Computed values

compound; symmetry; theory; ΔEf [eV atom⁻¹]
Sb₂TeSe; P3m1, trigonal; rev-vdW-DF2; -0.16